First-principles data

Formula; Space group; Case; Method; Remark; Result
alpha-quartz silica; -; Ge_Si-Va_O pair, charge +1, spin 1/2, about C1 symmetry, nucleus: O with 1 Si at 1.61 Å and 1 Ge at 1.75 Å, 1.75 Å from the atom with the most spin, the 2nd highest in isotropic coupling's size of 3 such; DFT-HSE06; this charge is never the stable one; "isotropic hyperfine interaction with the oxygen-17 nucleus -82.9 MHz; anisotropic ¹⁷O hyperfine coupling constant b (A∥ = a + 2b) -11.8 MHz; ¹⁷O nuclear quadrupole coupling e²Qq/h -6.63 MHz; EFG asymmetry (V_xx − V_yy)/V_zz 0.21; net unpaired spin inside the atomic Voronoi polyhedron 0.071 electrons; s contribution to the site's PAW-sphere spin magnetisation 0.010 electrons"
monoclinic HfO2; P21/c; vacancy of O, charge -2, spin 1, on the O site with 4 Hf at a mean 2.20 Å, about C1 symmetry, nucleus: O with 3 Hf at 2.02 to 2.12 Å, 3.81 Å from the atom with the most spin; PBEsol on HSE06 geometries; the ground state is unsure; "isotropic hyperfine interaction with the oxygen-17 nucleus -2.60 MHz; anisotropic ¹⁷O hyperfine coupling constant b (A∥ = a + 2b) -1.05 MHz; ¹⁷O nuclear quadrupole coupling e²Qq/h 0.63 MHz; net unpaired spin inside the atomic Voronoi polyhedron 0.042 electrons"